{"formula": "triclinic Hf₁₄ZrTaO₃₂", "sg": "P1, no. 1", "xc": "r²SCAN", "volume per atom [A^3/atom]": 12}
{"formula": "trigonal Nb₂Ru", "sg": "P3̄m1, no. 164", "xc": "r²SCAN", "volume per atom [A^3/atom]": 16}